First-principles data

Task: estimate the PBEsol (partly with r2SCAN force constants) + T-matrix and Boltzmann transport result for C_N in β-Si3N4 (P6_3/m) (2c site of nitrogen (threefold axis), +1 charge state, off-site relaxed C, no scattering by free carriers, 1·10²⁰ defects per cm³) (remark: the same calculation in r2SCAN missed its lab check on dopants that give free carriers; the defect's scattering is probably a little low; this method makes the pure crystal's conductivity far too high).
Answer: mode-averaged phonon-defect scattering rate at 2 THz with only the interatomic force constants (IFCs) perturbed 0.44 ns⁻¹, mode-averaged phonon-defect scattering rate at 3 THz with only the interatomic force constants (IFCs) perturbed 3.6 ns⁻¹, mode-averaged phonon-defect scattering rate at 4 THz with only the interatomic force constants (IFCs) perturbed 5.5 ns⁻¹, mode-averaged phonon-defect scattering rate at 6 THz with only the interatomic force constants (IFCs) perturbed 46 ns⁻¹, mode-averaged phonon-defect scattering rate at 8 THz with only the interatomic force constants (IFCs) perturbed 93 ns⁻¹ and mode-averaged phonon-defect scattering rate at 12 THz with only the interatomic force constants (IFCs) perturbed 100 ns⁻¹

Task: estimate the r2SCAN + T-matrix and Boltzmann transport result for Si_Se in zinc blende ZnSe (1×10^20 uncharged defects per cm³, each with 2 unpaired electrons) (remark: this method missed its lab check; leaves out scattering by the defect's spin or reorientation; rough, as its electronic state depends on the k-points).
Answer: mode-averaged phonon-defect scattering rate at 0.5 THz with only the interatomic force constants (IFCs) perturbed 1.4 ns⁻¹, mode-averaged phonon-defect scattering rate at 1 THz with only the interatomic force constants (IFCs) perturbed 160 ns⁻¹, mode-averaged phonon-defect scattering rate at 1.5 THz with only the interatomic force constants (IFCs) perturbed 57 ns⁻¹, mode-averaged phonon-defect scattering rate at 2 THz with only the interatomic force constants (IFCs) perturbed 48 ns⁻¹ and mode-averaged phonon-defect scattering rate at 3 THz with only the interatomic force constants (IFCs) perturbed 35 ns⁻¹

Q: What does HSE06 (partly with r2SCAN force constants) + T-matrix and Boltzmann transport give for Pb on In's site in zinc-blende InAs (F-43m) (charge +1, no free-carrier scattering, 1e20 defects/cm³) (remark: the same calculation in r2SCAN missed its lab check on dopants that give free carriers; the defect's scattering is probably a little low)?
A: The mode-averaged phonon-defect scattering rate at 0.5 THz with only the interatomic force constants (IFCs) perturbed is 0.0038 ns⁻¹, the mode-averaged phonon-defect scattering rate at 1 THz with only the interatomic force constants (IFCs) perturbed is 0.11 ns⁻¹, the mode-averaged phonon-defect scattering rate at 1.5 THz with only the interatomic force constants (IFCs) perturbed is 4.3 ns⁻¹ and the mode-averaged phonon-defect scattering rate at 2 THz with only the interatomic force constants (IFCs) perturbed is 6.0 ns⁻¹.

Task: estimate the HSE06 (partly with r2SCAN force constants) + T-matrix and Boltzmann transport result for F_i in zinc blende AlP (F-43m) (N_defect = 1e20 cm^-3, charge state -1, free-carrier scattering omitted) (remark: the same calculation in r2SCAN missed its lab check on dopants that give free carriers; the defect's scattering is probably a little low; rough, as an atom is too loosely held to be harmonic).
Answer: mode-averaged phonon-defect scattering rate at 1 THz with only the interatomic force constants (IFCs) perturbed 0.34 ns⁻¹, mode-averaged phonon-defect scattering rate at 1.5 THz with only the interatomic force constants (IFCs) perturbed 7.3 ns⁻¹, mode-averaged phonon-defect scattering rate at 2 THz with only the interatomic force constants (IFCs) perturbed 85 ns⁻¹, mode-averaged phonon-defect scattering rate at 3 THz with only the interatomic force constants (IFCs) perturbed 120 ns⁻¹, mode-averaged phonon-defect scattering rate at 4 THz with only the interatomic force constants (IFCs) perturbed 100 ns⁻¹ and mode-averaged phonon-defect scattering rate at 6 THz with only the interatomic force constants (IFCs) perturbed 61 ns⁻¹